DFT results

According to r2SCAN+D3(BJ), In₃Si₃PTe₈ [No. 1] (closely spaced dopants) has an interaction energy of the pair (negative for attraction) of 0.059 eV.
According to vdW-DF-cx, neutral Ge_Ag in BaMg₂AgGe [No. 107] (cell size N_atoms = 25) has a density of states within about 0.4 eV of the Fermi level of 0.382 states/eV per atom.